Simulation summary

VSnS₄ (Pmn2₁, no. 31) / r2SCAN+D3(BJ) / electronic DOS in a window of about ±0.4 eV centered on the Fermi energy: 0.326 states/eV per atom / spin polarization P close to the Fermi level: 77.14 % / highest spin magnetic moment among all atomic sites: 1.159 Bohr magnetons